Simulation summary

Compound  Space group  Theory  Mean electron mass [electron masses]
SrRu(PO4)2  C2/m, no. 12  DFT (r2SCAN)  9.10
K3InBr4  I4/mmm  r2SCAN+rVV10  0.48
NaP3O8  C2/m, no. 12  DFT (r2SCAN)  0.78
C13H9BF2N2O  Cc, no. 9  r2SCAN+rVV10  4.20
K3Li2AuF9  C2/m, no. 12  DFT (r2SCAN)  4.80
LiBaLaTe3  Cmcm  r2SCAN+rVV10  0.51
KGaH4  Pnma, no. 62  DFT (r2SCAN)  1.20
NdBrF2  R-3m  r2SCAN+rVV10  2.30
CaInF3  R3m, no. 160  DFT (r2SCAN)  0.51
Cs2ZnTeS  P21/m, no. 11  r2SCAN+rVV10  0.30
InSBr  P3m1, no. 156  r2SCAN+rVV10  0.45
CsFe2S3  Cmcm, no. 63  r2SCAN+rVV10  17.00